LaAgCuZn3 (P-6m2)
functional: DFT (PBEsol)
volume: 17.6 Å3/atom

Rb2SrPb2Se4 (C2/m)
functional: r2SCAN meta-GGA
average high-frequency dielectric constant: 5.510
isotropically averaged refractive index n(λ → ∞): 2.347